Computed values

With r2SCAN, we obtain for the La-Pd-In compound LaPd2In (space group P6_3/mmc, hexagonal) a 5d orbital population per La atom (occupied states) of 2.0, an occupied La 5d band center relative to the Fermi level of -2.44 eV, a 4f orbital population per La atom (occupied states) of 0.2, an occupied La 4f band center relative to the Fermi level of -2.34 eV, a 4d orbital population per Pd atom (occupied states) of 9.3 and an occupied Pd 4d band center relative to the Fermi level of -3.15 eV.